Computed values

According to rev-vdW-DF2, SrHgIn2Ge [I4mm] has a theoretical VBM–CBM gap of 0.0 eV.
At the HSE level, CoGeV [P6$_3$/mmc] ((0001) plane strained biaxially by -1.6%) shows a theoretical VBM–CBM gap of 0.0 eV.